First-principles data

At the BEEF-vdW level, ZrNbSn2Te7Se (Pm) (remark: doubtful: it includes the strain energy of another functional's geometry) shows a ΔH_mix relative to ZrNbSn2Te8 (Pm) and ZrNbSn2Se8 (Pm) of -13.94 meV/atom.